First-principles data

[r2SCAN meta-GGA] NbMnFe2Co4 (I4/mmm): bulk modulus K = 188 GPa
[r2SCAN meta-GGA] B3BeCMg2N (P3m1), spin-orbit: if heavy: ρph(300 K) along the best-conducting direction (r2SCAN, SOC-corrected where applicable) = 28.48 μΩ-cm, ratio of worst-direction to best-direction resistivity in r2SCAN, after any SOC correction = 4.23, Ziman resistivity ρe-ph at T = 77 K (r²SCAN plus SOC correction, if any) = 1.08 μΩ-cm, temperature coefficient of resistivity (TCR) due to electron-phonon scattering at 300 K = 0.618 % per K, Drude relaxation time at 300 K (r2SCAN, with any spin-orbit correction) = 12.1 fs, unscreened free-carrier plasma energy (r2SCAN meta-GGA, any SOC correction included) = 3.25 eV
[r2SCAN meta-GGA] O5SiV2 (P-1), (0 0 1)-oriented surface: surface energy = 1.1 J/m2
[r2SCAN meta-GGA] Fe4Te5 (P2/c): total magnetic moment per atom = 0.0 μB per atom